Calculated properties

An In atom (with a share of the trapped electrons; neighbours O at 2.04, 2.05, 2.23, 2.35 and 2.49 Å; nearest metal Ga at 3.00 Å; 2.1 Å from the defect) at an O vacancy (charge 0; the missing O was bonded to 2 In and 2 Zn; nearest metals Zn at 1.7 Å, In at 1.9 Å, In at 2.1 Å, Zn at 2.6 Å and Zn at 3.2 Å) in a-InGaZnO4 (cooling rate 270 K/ps) was studied in r²SCAN (remark: a learned potential made the glass), where its ns(defect) − ns(no defect) within the same atom's sphere equals 0.05.